First-principles data

compound, case, method, remark, result
"the aqueous conversion of [Si(C4H4O5)(OH)2(H2O)] (trigonal bipyramidal, singlet, ligand bound by 1 alcohol O and 1 carboxyl O, protonated at carboxyl O) to [Si(C4H5O5)(OH)3] (tetrahedral, singlet, ligand bound by 1 alcohol O, protonated at carboxyl O ×2)", "balanced by liquid water; ligand, in any protonation state: L-malate", r2SCAN-D4/SMD//B3LYP-D4 with no outer waters, not checked against measurements, standard Gibbs energy change at 25 °C -11.3 kJ/mol
amorphous In-Ga oxide (In:Ga = 2:1), "O atom (bonded to 4 In; 3.80 Å from the defect) at interstitial H (charge -1; as a hydroxyl; nearest metals Ga at 2.4 Å, In at 2.6 Å, In at 2.6 Å, Ga at 2.8 Å and In at 2.9 Å)", DFT-r2SCAN, "such values missed their lab check; a learned potential made the glass; metals trap two of the electrons, and in HSE06 such forms are almost never as stable as charge +1", quadrupole coupling C_Q of ¹⁷O 1.76 MHz; field-gradient asymmetry η 0.63